First-principles data

- Mg₃RhAl₃Si₂ [P31m], neutral Rh-on-Si antisite defect, 54-atom cell: HSEsol (remark: doubtful) D(E) averaged from about 0.4 eV below to about 0.4 eV above E_F 0.265 states/eV per atom
- (010) NbPtSi surface [Pnma], 9.5 Å film: LDA work function Φ 4.86 eV
- (100) Bi₂CuO₄ surface [I4/mmm], 7.8 Å film: r2SCAN γ_surf 0.67 J/m^2
- RuSnSe, (010) thin film, about 9 Å thick (on the ordered crystal's own axes), with S for the outermost Se: PBEsol D(E) averaged from about 0.2 eV below to about 0.2 eV above E_F 0.601 states/eV per atom
- (11-20) LaPt₄CuGa₂ surface [R-3m], 4.2 Å film: PBEsol γ_surf 1.42 J/m^2
- AgGaP₂S₆ [C2]: MACE-MPA-0+D3(BJ) (machine-learned potential) formation energy from the elements -0.41 eV atom⁻¹
- MnPtSe4 [C2/m]: vdW-DF2 (remark: not the ground state; doubtful: the moment doesn't fit the electron count, so bands are partly filled on this k-mesh) maximum spin magnetic moment on a single atom 3.040 μ_B
- BaHfS3 [Cmmm]: r2SCAN cell parameter a 6.916 angstrom, lattice constant b 14.59 angstrom, unit cell dimension c 4.962 angstrom
- (0001) La₂O₃ surface [R-3c], 5.1 Å film: r2SCAN valence band maximum below the vacuum level 3.53 eV
- (110) MgPd₅Al₄ surface [P4/mmm], 8.6 Å film: HSEsol work function Φ 4.70 eV
- NiAgZn₄, (100) thin film, about 13 Å thick ({001} on the underlying tetragonal axes), with Cd for the outermost Zn: optPBE-vdW work function Φ 4.06 eV
- Cu₃FeSe₄ [P-43m], substitutional Ga on the Fe site, 1 in 4: HSE06 net spin magnetization integrated over the cell 7 μ_B, maximum spin magnetic moment on a single atom 3.388 μ_B
- W₃MoS₇Se [Pm], two-dimensional crystal, 2 layers: HSE06@PBE (remark: doubtful) conduction band minimum below the vacuum level 3.51 eV
- (101) Ti₂MoGa₂ surface [P4/mbm], 12.1 Å film: r2SCAN+SOC (remark: doubtful: it includes the strain energy of another functional's geometry) γ_surf 2.18 J/m^2
- LuTaN₂O [Pmc2₁], neutral missing N atom (site 2 of 3), 40-atom cell, from the pure elements: PET-OMAD-S (machine-learned potential) defect formation energy 2.42 eV
- RhCo₃Al₄ [P4/mmm], neutral Al-on-Rh antisite defect, 32-atom cell, from the pure elements: r2SCAN (remark: doubtful: the run may have ended in a false, metastable or unconverged electronic or spin state) defect formation energy 2.17 eV
- (010) HgZn₃STe₃ surface [Amm2], 12.7 Å film: r2SCAN+rVV10 theoretical E_g^dir 0.525 eV
- (11-20) NbCoGe surface [P6₃mc], 6.0 Å film: LDA magnetic moment per atom 0.21 μB per atom
- (001) Sr₂SnS₃ surface [C2/c], 11.9 Å film: HSEsol theoretical band-gap energy 2.58 eV
- SiC [P3m1], Nb substituting for Si (site 3 of 5), 1 in 35: vdW-DF-cx theoretical widest band gap in the vicinity of the Fermi level 1.698 eV, theoretical E_gap (HOMO-LUMO) 0.000 eV [expt.: undoped SiC (4H, P63mc): band gap 3.26 eV (below 5 K)]
- (100) WCo₂Ni surface [I-4m2], 7.1 Å film: optPBE-vdW work function Φ 4.92 eV
- CoCuAl₃ [R3m]: r2SCAN (remark: doubtful; without LO-TO splitting) top zone-centre optical mode 359 1/cm
- θ-MnN [I4/mmm], Cu substituting for Mn, 1 in 16: r2SCAN cell parameter a 2.973 angstrom, unit cell dimension c 4.145 angstrom, mean distance between the dopant and its 6 nearest neighbours 2.172 angstrom, relative change in mean atomic volume -0.485 %
- Ba2LaRuO6 [R-3], Br substituting for O, 1 in 18: PBEsol (remark: not the ground state) net spin magnetization integrated over the cell 8 μ_B, maximum spin magnetic moment on a single atom 1.563 μ_B
- (001) FeZn₂ surface [I4₁/amd], 5.4 Å film: MACE-MPA-0 (machine-learned potential) γ_surf 1.58 J/m^2
- Cu₂ZnGeTe₄ [I-4]: PBEsol theoretical E_gap (HOMO-LUMO) 0.000 eV, theoretical widest band gap in the vicinity of the Fermi level 0.376 eV
- (010) Cu₂ZnSiSSe₃ surface [Cm], 3.8 Å film: HSE06 theoretical E_g^dir 3.136 eV
- Cd₂Hg₂STe₃ [Pmm2], neutral missing Cd atom (next to 2 S and 2 Te), 32-atom cell, from the pure elements: r2SCAN+SOC (remark: doubtful: it includes the strain energy of another functional's geometry) defect formation energy 2.61 eV
- (100) α-V₂O₅ surface, 7.1 Å film: HISS conduction band minimum below the vacuum level 5.33 eV [expt.: V2O5 (Pmmn): electron affinity 6.46 eV]
- O3-CoO₂, two-dimensional crystal, 1 layer: r2SCAN+D3(BJ) magnetic moment per atom 0.33 μB per atom
- CaLa₄Se₅ [I4/m], substitutional Te on the Se site (next to 1 Ca and 5 La), 1 in 15: r2SCAN cell parameter a 9.646 angstrom, unit cell dimension c 6.108 angstrom, mean distance between the dopant and its 6 nearest neighbours 3.158 angstrom, relative change in mean atomic volume 1.397 %
- AgNb₃O₈ [Cm], substitutional S on the O site (site 7 of 8), 6.25% S: HSE06 theoretical widest band gap in the vicinity of the Fermi level 3.167 eV, theoretical E_gap (HOMO-LUMO) 3.167 eV